Simulation summary

compound & case & theory & remark & initial-state Ga 1s binding-energy shift (relative to its element's mean in the defect-free film) [eV] & initial-state Ga 1s binding-energy shift (relative to the same atom without the defect) [eV] \\
\hline
amorphous InGaZnO4 (cooled at 3 K/ps) & Ga atom (bonded to 4 O; 3.78 Å from the defect) at interstitial H (charge -1; as H on metal; nearest metals Zn at 1.6 Å, In at 1.8 Å, In at 3.4 Å, In at 3.4 Å and Zn at 3.4 Å) & r2SCAN meta-GGA & not checked against measurements; a learned potential made the glass; usually not the lowest form at this charge; includes a lasting rearrangement of the glass; without the cell's charged background, about 0.2 eV higher per unit of positive charge; with the core hole its sign may differ & -0.70 & -0.67 \\